r2SCAN gives cadmium pyroarsenate in Fd-3m a magnetization M of 0.0 μB per atom.

PBE predicts that CsY2Te3 in P-3m1 has a magnetization M of 0.0 μB per atom.